Computed values

weberite-type Gd3TaO7 [C2221] | r2SCAN | mean Bader charge on gadolinium atoms: 2.17 e | mean Bader charge on tantalum atoms: 3.03 e | mean Bader charge on oxygen atoms: -1.37 e
Cs2ReO3Cl3 [Pnma] | r2SCAN+rVV10 | mean Bader charge on cesium atoms: 0.90 e | mean Bader charge on rhenium atoms: 2.80 e | mean Bader charge on oxygen atoms: -0.86 e | mean Bader charge on chlorine atoms: -0.67 e
Mg2Rh5GaSi2 [P4/mbm] | r2SCAN | mean Bader charge on magnesium atoms: 1.64 e | mean Bader charge on rhodium atoms: -1.13 e | mean Bader charge on gallium atoms: 0.47 e | mean Bader charge on silicon atoms: 0.94 e
Ga7S10 (gallium sulfide) [R32] | r2SCAN | mean Bader charge on gallium atoms: 1.25 e | mean Bader charge on sulfur atoms: -0.88 e
intermetallic LuCu4Al [Cmmm] | r2SCAN | mean Bader charge on lutetium atoms: 1.67 e | mean Bader charge on copper atoms: -0.76 e | mean Bader charge on aluminum atoms: 1.36 e
Ca3Al2(SeO3)6 [R-3c] | r2SCAN | mean Bader charge on calcium atoms: 1.68 e | mean Bader charge on aluminum atoms: 2.60 e | mean Bader charge on selenium atoms: 2.05 e | mean Bader charge on oxygen atoms: -1.25 e
Rb2SrNb6Cl18 (rubidium strontium niobium chloride) [R-3] | r2SCAN+rVV10 | mean Bader charge on rubidium atoms: 0.88 e | mean Bader charge on strontium atoms: 1.64 e | mean Bader charge on niobium atoms: 1.39 e | mean Bader charge on chlorine atoms: -0.65 e
intermetallic ScPtZn2 [Pmmn] | r2SCAN | mean Bader charge on scandium atoms: 1.59 e | mean Bader charge on platinum atoms: -1.56 e | mean Bader charge on zinc atoms: -0.01 e
BaFe2O(BO3)2 [R32] | r2SCAN+U | mean Bader charge on barium atoms: 1.68 e | mean Bader charge on iron atoms: 1.89 e | mean Bader charge on boron atoms: 2.42 e | mean Bader charge on oxygen atoms: -1.47 e
intermetallic PdCu5Au6 [Cmmm] | r2SCAN | mean Bader charge on palladium atoms: -0.04 e | mean Bader charge on copper atoms: 0.37 e | mean Bader charge on gold atoms: -0.30 e
Zn2AlO2N [Cmc21] | r2SCAN | mean Bader charge on zinc atoms: 1.22 e | mean Bader charge on aluminum atoms: 2.52 e | mean Bader charge on oxygen atoms: -1.46 e | mean Bader charge on nitrogen atoms: -2.05 e
TlBi2Cl7 (thallium bismuth chloride) [P-1] | r2SCAN+rVV10 | mean Bader charge on thallium atoms: 0.80 e | mean Bader charge on bismuth atoms: 1.76 e | mean Bader charge on chlorine atoms: -0.62 e